DFT results

- amorphous InGaZnO$_4$ with a low mass density of 4.75 g cm⁻³, In atom (bonded to 5 O at 2.04 to 2.61 Å), pristine structure from quench run 4: DFT (r2SCAN) (remark: such values missed their lab check, which had only other elements; a learned potential made the glass) quadrupole coupling C_Q of ¹¹⁵In -227 MHz, field-gradient asymmetry η 0.62